When the interface between crystalline Zn₃Ir and HfSiO₄ is calculated with r2SCAN with HSE06 band edges (remark: a learned potential made the glass; doubtful), the barrier height ΦBp is 4.363 eV.